Computed values

According to r2SCAN-D4/SMD//B3LYP-D4 with 12 explicit outer waters, aqueous dissociation ([Ba(NH3)(H2O)8]^2+ = [Ba(NH3)(OH)(H2O)5]^+ + 2 H2O + H^+) (remark: the same calculation in ωB97M-V/SMD missed its lab check; the method's mean absolute error on like measurements is 2.6 log units) has a pKa at 25 °C of 12.4.
According to TASK on r2SCAN+rVV10 geometries, a wurtzite Al0.67Sc0.33N(0001) thin-film capacitor with its top and bottom Mo(110) electrodes shorted together (8 cation planes thick, ordered alloy with zigzag chains of the rarer cation, bcc Mo strained to fit the film, abrupt single-domain model, with Ta in place of the metal of the electrode's first plane at its top interface, at the top electrode) (remark: the same calculation in r2SCAN+rVV10 missed its lab check; includes any change in the interface's bonding) has a change in the electron barrier on polarization switching (pointing away from the electrode minus toward it) of -0.82 eV.
According to binary-encounter-Bethe (BEB) theory on G0W0 levels//ωB97X-D3(BJ), gaseous SnH (name: tin monohydride) (remark: not checked against measurements) has a total electron-impact ionization cross section at 8 eV of 0.248 Å², a total electron-impact ionization cross section at 10 eV of 0.905 Å², a total electron-impact ionization cross section at 12 eV of 1.84 Å², a total electron-impact ionization cross section at 15 eV of 2.94 Å², a total electron-impact ionization cross section at 20 eV of 4.40 Å² and a total electron-impact ionization cross section at 30 eV of 5.68 Å².
According to r2SCAN on an unrelaxed geometry taken from a crystal, gaseous Ti(C13H19)2 (C13H19 has SMILES C=C(C)[CH-]C1=CCC2CC1C2(C)C) (from the crystal with space group P212121, 8 formula units per primitive cell) has an energy of the S = 1 state relative to the S = 0 state of 87 kJ/mol.
According to r2SCAN meta-GGA, interstitial Zn at the Ga core of the Lomer edge dislocation in GaP [F-43m] (Burgers vector 1/2⟨110⟩, line along ⟨110⟩, glide plane (001), core structure: 5/7 ring, one defect per 15.4 Å of line) (remark: this method missed its lab check in Si; may be much too strong, as the cell's other dislocations add to the shear; the crystal between the cell's cores is strongly sheared) has a binding energy to the dislocation (positive if they attract, Fermi level at mid-gap, charge 0 at the core and +2 in the bulk) of 2.06 eV, a binding energy to the dislocation (positive if they attract, charge +2) of 1.74 eV, a binding energy to the dislocation (positive if they attract, charge +1) of 1.87 eV and a binding energy to the dislocation (positive if they attract, charge 0) of 2.12 eV.
According to TASK on r2SCAN geometries, InSb:C (F-43m, N_C = 4.5×10²⁰ cm⁻³, 3.12% of Sb sites) (neutral dopants in a periodic supercell, lattice constants fixed at the undoped r2SCAN+rVV10 values, without SOC) (remark: not checked against measurements) has a calculated band gap of the undoped host of 0.421 eV.
At the DFT (PBEsol) level, grain-boundary diffusion of B in the bcc Mo Σ13 (431)[-111] symmetric tilt boundary (remark: the same calculation in r2SCAN missed its lab check) shows a migration barrier of the interstitial B (along [-111]) of 0.85 eV and a migration barrier of the interstitial B (along [2-57]) of 2.61 eV.
At the binary-encounter-Bethe (BEB) theory on G0W0 levels//ωB97X-D3(BJ) level, gaseous YH(OiPr)2 (name: hydridodiisopropoxoyttrium) (remark: not checked against measurements) shows a peak total electron-impact ionization cross section of 26.6 Å² and an electron energy at the peak of the ionization cross section of 75 eV.